DFT results

ordered Ga0.2Al0.8Sb (space group Imm2, no. 44), p-type conduction by HSE06 + spin-orbit coupling → Seebeck coefficient S at T = 900 K and doping concentration 1e+18 cm⁻³ 583 uV/K, Seebeck coefficient S at T = 900 K and doping concentration 1e+19 cm⁻³ 386 uV/K, Seebeck coefficient S at T = 900 K and doping concentration 1e+20 cm⁻³ 202 uV/K, Seebeck coefficient S at T = 900 K and doping concentration 1e+21 cm⁻³ 78 uV/K
Sr3Ga3Ge2SbO14 (space group P321), holes by r²SCAN + spin-orbit coupling (remark: The holes are so heavy that they may hop rather than move in bands, which the calculation assumes) → highest power factor normalised by the relaxation time at room temperature 11 ×10¹⁰ W/(m K² s), highest power factor normalised by the relaxation time at 600 K 12 ×10¹⁰ W/(m K² s), highest power factor normalised by the relaxation time at 900 K 11 ×10¹⁰ W/(m K² s)
KAsO2 (space group Pbcm, no. 57), T/K = 300 by r2SCAN → 50% thermal conductivity accumulation frequency at 100 nm grain size 63 cm-1, 90% thermal conductivity accumulation frequency at 100 nm grain size 494 cm-1
CrLiP2O7 (space group P21, no. 4), T/K = 600 by r²SCAN+U → 50% thermal conductivity accumulation frequency 57 cm-1, 90% thermal conductivity accumulation frequency 176 cm-1